{"formula": "VHf2S4Te2", "case": "neutral vanadium-on-tellurium antisite in a sheet, 27-atom supercell", "xc": "PBEsol", "remark": "doubtful", "work function [eV]": 4.83}
{"formula": "SnPtSe4", "sg": "P-3m1", "case": "Ga substituting for Sn, 1 in 4", "xc": "rev-vdW-DF2", "density of states within about 0.4 eV of the Fermi level [states/eV per atom]": 0.219}
{"formula": "Y6PtZn5", "sg": "Cmmm", "case": "(010) surface, 14.9 Å film", "xc": "HSE12s", "density of states within about 0.2 eV of the Fermi level [states/eV per atom]": 0.557}
{"formula": "Bi2SOTe", "sg": "I-4m2", "xc": "HSE06", "remark": "doubtful: it includes the strain energy of another functional's geometry", "energy of mixing from Bi2O2Te and Bi2S2Te in the I4/mmm structure [meV/atom]": 201.1}
{"formula": "V5Cr", "sg": "Cmmm", "case": "(100) surface, 6.2 Å film", "xc": "r2SCAN", "density of states within about 0.2 eV of the Fermi level [states/eV per atom]": 1.578}
{"formula": "InPd8", "sg": "I4/mmm", "case": "(110)-oriented surface, 17.6 Å slab", "xc": "r2SCAN", "work function [eV]": 4.98}
{"formula": "Sc3Si2", "sg": "P4/mbm", "case": "Ni substituting for Si, 1 in 12", "xc": "r2SCAN+rVV10", "substitution energy [eV]": 1.10}
{"formula": "layered perovskite Sr2RuO4", "sg": "I4/mmm", "case": "Cl substituting for O (next to 2 Ru), 25% Cl", "xc": "HSE06", "density of states within about 0.4 eV of the Fermi level [states/eV per atom]": 0.239}